1. Si(111) slab with every first-layer Si singly terminated by F, Zr atom (in Cl3Zr; bonded to 3 Cl, and to 2 F of the surface) of reacted ZrCl4 (split into Cl3FZr (with F from the slab, on F) and Cl (on Si)), adsorbed at a surface density of 0.87 × 10¹⁴ per cm²: r²SCAN+rVV10 (remark: an idealized termination; other products may be lower) shortest bond length Zr-Cl 2.32 Å, longest bond length Zr-Cl 2.33 Å, shortest bond length Zr-F (to the surface) 1.95 Å, longest bond length Zr-F (to the surface) 2.54 Å, height above the adsorbate-free surface's top heavy atom 1.9 Å